Calculations on SrPd4Ag [F-43m] with hybrid DFT (HSE06) yield a density of states within about 0.4 eV of the Fermi energy of 0.450 states/eV per atom.
Calculations on monoclinic As$_{2}$CaGe$_{2}$ [C2/m] with DFT (LDA) yield a density of states within about 0.4 eV of the Fermi energy of 0.088 states/eV per atom and a Γ-point frequency of the computational cell's topmost phonon branch of 230.1 cm^-1.
Calculations on tetragonal Ag$_{3}$Bi$_{4}$ZnZr$_{4}$ [I4mm] (cell parameters taken from Mg$_{3}$ZnZr$_{4}$Bi$_{4}$) with BEEF-vdW yield a density of states within about 0.4 eV of the Fermi energy of 0.852 states/eV per atom.
Calculations on orthorhombic C$_{2}$IrPtSr$_{2}$ [Pmmm] with DFT (r2SCAN) yield a density of states within about 0.4 eV of the Fermi energy of 0.367 states/eV per atom and a Γ-point frequency of the computational cell's topmost phonon branch of 968.1 cm^-1.
Calculations on orthorhombic Ag$_{4}$HfMg [Cmmm] with DFT (r2SCAN) yield a density of states within about 0.4 eV of the Fermi energy of 0.365 states/eV per atom and a Γ-point frequency of the computational cell's topmost phonon branch of 234.2 cm^-1.
Calculations on orthorhombic CoIrMo$_{2}$Ru$_{2}$Si$_{6}$ [Fmm2] with HISS yield a density of states within about 0.4 eV of the Fermi energy of 0.292 states/eV per atom and a mixing energy relative to MoRuCoSi$_{3}$ and MoRuIrSi$_{3}$ in the Pmm2 structure of -0.029 meV/atom.
With r²SCAN+D3(BJ), we obtain for monoclinic AgBr$_{2}$Cl$_{2}$Cu [C2] (remark: not the ground state) a density of states within about 0.4 eV of the Fermi energy of 0.355 states/eV per atom, a degree of spin polarisation around E$_{F}$ of 0.30 % and a largest on-site spin moment of 0.567 μB.
Calculations on In4SbN3 [P-43m] with DFT-PBEsol yield a density of states within about 0.4 eV of the Fermi energy of 0.373 states/eV per atom and a mixing energy relative to InSb and InN in the F$\bar{4}$3m structure of 317.7 meV/atom.